Computed values

V$_3$Cr$_3$Ge$_2$ [R3m, no. 160] by r²SCAN → formation energy -0.19 eV per atom